{"compound": "ordered Ba0.75Sr0.25GaSi", "space_group": "P-6m2, #187", "system": "-1.5% uniaxial strain parallel to [0001]", "method": "r2SCAN", "remark": "without LO-TO splitting", "highest zone-center phonon frequency [cm-1]": 352}
{"compound": "LiScNiSi", "space_group": "F-43m", "method": "rev-vdW-DF2", "remark": "without LO-TO splitting", "highest zone-center phonon frequency [cm-1]": 450}